DFT results

- SnSe₃ (P2₁/m, #11): HSE calculated energy gap 0.00 eV
- Ta₅W₃(110) surface (P4/mmm, #123), 11.4 Å slab: r2SCAN+SOC calculated energy gap 0.00 eV
- CrGaSe₃ (P2₁/m, #11), two-dimensional crystal, 1 monolayer: HISS calculated energy gap 1.75 eV
- LiInSe₂(101̄0) surface (R3̄m, #166), 7.9 Å slab: GGA-PBEsol calculated energy gap 0.00 eV [measured: bulk LiInSe2 (Pna21): band gap 2.85 eV]
- HgAs2 (P-3m1), (10-11) surface, 11.1 Å film: HSE calculated energy gap 0.00 eV
- BaCoO2 (P3121): GGA-PBEsol calculated energy gap 0.00 eV
- Sr₆Rh₂Ag (P3̄1m, #162): HSE calculated energy gap 0.00 eV
- ScPd4Ga2Al (R-3m), (10-10) surface, 6.3 Å film: r²SCAN calculated energy gap 0.00 eV
- RhPd3As8 (R-3), (0001) surface, 3.5 Å film: r²SCAN calculated energy gap 0.00 eV
- CdTiN2 (Pna21): GGA-PBEsol calculated energy gap 2.06 eV
- Ag₃AuHg₄S₄ (P1̄, #2): GW (G0W0 from r2SCAN) calculated energy gap 1.51 eV
- CoCuAl(100) surface (P2₁/m, #11), 3.8 Å slab: HSE calculated energy gap 0.00 eV